DFT results

DFT (LDA) predicts that Ba₂CoLiN (space group P4/mmm) has an electronic DOS in a window of about ±0.2 eV centered on the Fermi energy of 0.550 states/eV per atom.